Computed values

Experiment gives Nb2O5 (phase not stated) an electron mass of 3 m_e (density-of-states). WC gives Nb2O5 [Pbam] (remark: doubtful) an electron band mass of 0.97 m_0.
DFT (PBEsol) predicts that Li2O [Pn-3m] has an electron band mass of 0.54 m_0.
mBJ gives Ga2PAs [Pmn21] (+2% biaxial strain in the (001) plane, other dimensions held) an electron band mass of 0.11 m_0.
DFT (PBE) gives KLiBi2O6 [R3] an electron band mass of 0.88 m_0.
PBE+D4 gives In2GaAl3N6 [Cm] an electron band mass of 0.19 m_0.
DFT (PBE) predicts that WCrO6 [P21] (remark: doubtful) has an electron band mass of 1.14 m_0.
DFT (PBEsol) gives Bi4PO4I [C2/m] ((001) in-plane biaxial strain of +1.5%) (remark: doubtful: the gap is so narrow that the bands may be inverted) an electron band mass of 0.13 m_0.
PBE+D3(BJ) predicts that Zn4S3Se [P3m1] has an electron band mass of 0.17 m_0.
r2SCAN meta-GGA predicts that vacancy-ordered double perovskite Cs2PtI6 has an electron band mass of 0.41 m_0.
DFT (PBE) predicts that Li6HgCl8 [Fm-3m] has an electron band mass of 0.49 m_0.
GLLB-SC predicts that HfZr3O8 [Pmm2] has an electron band mass of 1.07 m_0.
DFT (PBEsol) gives BaPbZr2O6 [Pmm2] (-1.6% uniaxial strain parallel to [001]) an electron band mass of 0.70 m_0.
DFT (PBEsol) gives ZrO2 [Pca2_1] ((001) in-plane biaxial strain of -1%) (remark: doubtful) an electron band mass of 1.20 m_0.
DFT (PBE) predicts that NaLaTi2O6 [P4/mmm] (remark: doubtful) has an electron band mass of 0.60 m_0.
DFT-LDA predicts that a 2D sheet of ZrSn3S8 has an electron band mass of 0.36 m_0.
LAK predicts that ScGaSnO5 [P2/m] has an electron band mass of 0.38 m_0.